Simulation summary

Crystal  Space group  System  Method  Remark  Result
Hf<sub>5</sub>K<sub>4</sub>O<sub>12</sub>  P-3m1, #164  -  hybrid DFT (HSE06)  -  net magnetic moment μ 0.0 Bohr magnetons per atom
Sm3AuO6  P-1, #2  -  hybrid DFT (HSE06)  4f moments left out  net magnetic moment μ 0.0 Bohr magnetons per atom
Sc<sub>2</sub>N  R-3m, #166  -  DFT (PBEsol)  -  K<sub>0</sub> 106 GPa
Ta<sub>6</sub>C<sub>3</sub>N  R3, #146  -  vdW-DF-cx  -  net magnetic moment μ 0.0 Bohr magnetons per atom
lacunar spinel V<sub>4</sub>GaSe<sub>8</sub>  F-43m, #216  -  DFT (r2SCAN)  -  mass per unit volume 5.66 g cm⁻³; formation energy with respect to competing phases 1 meV/atom; cohesive energy of the solid 4.13 eV per atom; DOS at the Fermi level 0.06 per eV per atom
orthorhombic FeTe<sub>2</sub> (101)  -  spin-unpolarized  DFT (r2SCAN)  -  surface energy σ 0.7 J m-2
Pd<sub>2</sub>NiCa<sub>2</sub>  Immm, #71  -  anisotropic Eliashberg theory in r2SCAN  -  anisotropic Eliashberg T<sub>c</sub> (r2SCAN) 0.0 K
Ag2BeSiSe4  I-4, #82  -  hybrid DFT (HSE06)  -  theoretical E<sub>g</sub> 2.5 eV
Cd<sub>3</sub>Sr<sub>4</sub>Si<sub>5</sub> (11-22)  P-6m2, #187  -  DFT (r2SCAN)  perhaps lowered by a distortion  surface energy σ 0.8 J m-2
ZnAlON  Pmc21  -  DD-RSH-CAM with spin-orbit coupling  -  theoretical lowest direct band-to-band transition energy minus band gap in DD-RSH-CAM 0.48 eV
KTiPSe5  C2/m  (40-1) surface  r2SCAN+rVV10  -  surface energy σ 0.2 J m-2
ordered Cd<sub>0.8</sub>Zn<sub>0.2</sub>S  R3m, #160  -  a photodiode's simulation (drift-diffusion, with HSE06's gap and carriers and r2SCAN's spectrum)  for evenly absorbed light, since the calculation absorbs none  photodiode 3 dB bandwidth 1.88 GHz; saturation current density J<sub>sat</sub> 268.0 A/cm²
La4Al3O10  I4/mmm  -  r2SCAN+rVV10  -  transparency bandwidth above the lowest plasmon energy 0.11 eV; hyperbolic bandwidth 0.37 eV; chroma C* 7; L* 38.7; CIELAB red–green component 3; b* (yellowness/blueness) -6
sigma-Ta2Al  P42/mnm  (210) surface  DFT (r2SCAN)  -  surface energy σ 2.6 J m-2
Ga<sub>2</sub>Rh<sub>2</sub>Ba  I4/mmm, #139  -  DFT (r2SCAN)  -  phonon-limited resistivity at 300 K along the most conductive direction (r2SCAN) 35.62 uOhm cm; ρ<sub>max</sub>/ρ<sub>min</sub> over crystal directions in r2SCAN 1.07; phonon contribution to the resistivity at 77 K (Ziman formula, r2SCAN meta-GGA) 7.15 uOhm cm; temperature coefficient of the phonon-limited resistivity at 300 K in r2SCAN 0.350 % per K; Drude momentum relaxation time at T = 300 K calculated with r²SCAN 17.6 fs; unscreened plasma frequency ω<sub>p</sub> from the r²SCAN functional 2.76 eV
ordered CdTe<sub>0.5</sub>S<sub>0.5</sub>  I-42d, #122  -  r2SCAN+rVV10  -  heat of formation -0.6 eV per atom
ZrMgO<sub>3</sub>  R3c, #161  -  fully quasi-harmonic phonons in HSE06 (with r2SCAN's k-mesh correction)  -  mean linear thermal expansivity at T = 300 K from fully quasi-harmonic HSE06 phonons 8.2 ppm/°C
InZn<sub>2</sub>AgS<sub>4</sub>  I-42m, #121  -  DFT (r2SCAN)  -  highest principal lattice thermal conductivity (LTC) at 300 K from an r2SCAN phonon BTE calculation 3.86 W/(m K)
Ta4GaC2  Cmcm  -  Eliashberg theory (on r2SCAN's linear response, with PBEsol's spin-orbit correction)  -  λ⟨ω²⟩ (r2SCAN, with any SOC correction) 405 meV²; ω<sub>log</sub> (r2SCAN, with any SOC correction) 18.9 meV
MgBiO<sub>3</sub>  P2<sub>1</sub>/c, #14  -  hybrid DFT (HSE06)  -  theoretical direct gap E<sub>g</sub>^dir 2.75 eV
Ta<sub>2</sub>NiBa<sub>3</sub>O<sub>9</sub>  P-3m1, #164  -  DFT (r2SCAN)  -  K<sub>0</sub> 154 GPa
ZnCa<sub>5</sub>O<sub>6</sub>  C2/m, #12  -  DFT (r2SCAN)  -  ε<sub>elec</sub> from r2SCAN 3.74
N-Nb<sub>2</sub>O<sub>5</sub>  -  -  MPB, on r2SCAN with the gap of HSE06  -  shortest anomalous-dispersion wavelength λ<sub>min</sub> of a waveguide 713 nm
Sc5Mg4  I4/mmm  -  DFT (r2SCAN)  -  theoretical E<sub>g</sub> 0.0 eV